DFT results

r²SCAN gives AuKF6 [R-3m, No. 166] (remark: has imaginary modes; without LO-TO splitting) a highest-frequency Γ mode without LO–TO splitting of 625 cm⁻¹.
r²SCAN predicts that Cu2PO4F [C2/c, No. 15] has a vibrational contribution to the free energy at 50 K of 78 meV per atom, a vibrational contribution to the free energy at 100 K of 76 meV per atom, a vibrational contribution to the free energy at 200 K of 66 meV per atom, a vibrational contribution to the free energy at 298 K of 50 meV per atom, a vibrational contribution to the free energy at 600 K of -35 meV per atom and a vibrational contribution to the free energy at 1000 K of -200 meV per atom.
r²SCAN gives CuGeIrS4 [Imma, No. 74] a hull distance of 0.0 meV per atom, a cohesive energy of the solid of 4.34 eV per atom, a theoretical density of 6.23 g/cm^3 and a formation energy with SOC of -0.526 eV per atom.
r²SCAN predicts that gamma-AlH3 has a vibrational contribution to the free energy at 50 K of 171 meV per atom, a vibrational contribution to the free energy at 100 K of 171 meV per atom, a vibrational contribution to the free energy at 200 K of 168 meV per atom, a vibrational contribution to the free energy at 298 K of 161 meV per atom, a vibrational contribution to the free energy at 600 K of 122 meV per atom and a vibrational contribution to the free energy at 1000 K of 30 meV per atom.
PBEsol + SOC gives Ta4NiP [P4/mcc] a (1/ρ)(dρ/dT) at 300 K of 0.37 % per K, a specific electrical resistance at 77 K of 13 μΩ cm, a ρ_wire (8 nm, 300 K, best of three axes) of 66 μΩ cm, a current-weighted carrier mean free path ℓ (300 K) of 2.4 nm, a Drude relaxation time at 300 K of 7.6 fs and a Wiedemann–Franz estimate of κe at T = 300 K of 9.2 W/mK.
r²SCAN gives hexagonal diamond Si a total infrared intensity of 0.00 km/mol.
r²SCAN predicts that NiZr3O [Cmcm, No. 63] has an a-axis plasma energy of 3.9 eV, a Drude plasma frequency along b of 2.9 eV and a c-axis plasma frequency of 2.9 eV.
r²SCAN+rVV10 predicts that beta-GaS has a Ga RMS displacement per axis at 0 K of 0.045 angstrom and a S RMS displacement per axis at 0 K of 0.051 angstrom.
r²SCAN + SOC gives conduction-band electrons in tetragonal Pb2CsCl5 a Seebeck coefficient at 600 K and a carrier concentration of 1e+18 cm⁻³ of -648 uV/K, a Seebeck coefficient at 600 K and a carrier concentration of 1e+19 cm⁻³ of -450 uV/K, a Seebeck coefficient at 600 K and a carrier concentration of 1e+20 cm⁻³ of -257 uV/K and a Seebeck coefficient at 600 K and a carrier concentration of 1e+21 cm⁻³ of -108 uV/K.
HSE06 + SOC gives positive charge carriers (holes) in PdSb2S4 [P2_1/c, No. 14] a Seebeck coefficient at 300 K and a carrier concentration of 1e+18 cm⁻³ of 440 uV/K, a Seebeck coefficient at 300 K and a carrier concentration of 1e+19 cm⁻³ of 247 uV/K, a Seebeck coefficient at 300 K and a carrier concentration of 1e+20 cm⁻³ of 89 uV/K and a Seebeck coefficient at 300 K and a carrier concentration of 1e+21 cm⁻³ of 21 uV/K.
HSE06 + SOC gives conduction-band electrons in chalcopyrite GaAgSe2 a Seebeck coefficient at 300 K and a carrier concentration of 1e+18 cm⁻³ of -228 uV/K, a Seebeck coefficient at 300 K and a carrier concentration of 1e+19 cm⁻³ of -78 uV/K and a Seebeck coefficient at 300 K and a carrier concentration of 1e+20 cm⁻³ of -22 uV/K.
r²SCAN gives SnGaBaH [P3m1, No. 156] (remark: without LO-TO splitting) a highest-frequency Γ mode without LO–TO splitting of 1228 cm⁻¹.